Compound; Space group; Case; Functional; Remark; Result
HfSSe; P21/m, #11; -; revPBE; -; "calculated largest eigenvalue gap in the neighborhood of the Fermi level 0.749 eV; calculated energy separation between the highest filled and lowest empty states 0.749 eV"
MgCuSn(110); F-43m, #216; 10.9-Å-thick slab; DFT-PBEsol; -; "average nearest-neighbour interatomic distance 2.631 Å; slab thickness between the outermost nuclei 8.784 Å; shortest interatomic contact 2.587 Å"
GaAlNAs; P3m1; neutral As interstitial, 36-atom cell, from the pure elements; DFT-PBEsol; -; ΔE_f 1.0 eV
BaMg2N2(110); P2/m, #10; 10.7-Å-thick slab; DFT-PBE; -; specific surface energy -0.2 J/m²
HfZrSSe3; Pm; -; PBE+D3(BJ); -; "polycrystalline shear modulus in the Voigt-Reuss-Hill approximation 26.74 GPa; Young's modulus E in the Hill approximation 64.62 GPa"
In2GaAl2N5; Cm, #8; -; PET-OMat-S+D3(BJ) (machine-learned potential); -; formation energy per atom -0.7 eV/atom
CoPd; -; (001)-oriented film, around 9 Å thick, {311} surface in the parent cubic setting; DFT-PBEsol; -; magnetic moment per atom 1.1 μ_B/atom
ZrGeSi4N8; Pm, #6; -; DFT-r2SCAN; doubtful: it includes the strain energy of another functional's geometry; ΔH_mix relative to GeSi2N4 (P21/m) and ZrSi2N4 (P21/m) 40.69 meV/atom
Ba2HfZrO6; P4/mmm, #123; neutral interstitial lithium (Li_i), 30-atom supercell, referenced to the pure elements; DFT-r2SCAN; doubtful: it includes the strain energy of another functional's geometry; ΔE_f 2.2 eV
Rb2SbCl6(111); Fm-3m, #225; 11.7-Å-thick slab; DFT-r2SCAN; -; density of states within about 0.2 eV of the Fermi energy 0.396 states/eV per atom
rock-salt HfN; Fm-3m, #225; nitrogen-site selenium (Se_N), 1 of 16 replaced; DFT-r2SCAN; doubtful; substitutional energy 5.3 eV
B2 PtAl; Pm-3m, #221; -; optB88-vdW; -; density of states within about 0.2 eV of the Fermi energy 0.336 states/eV per atom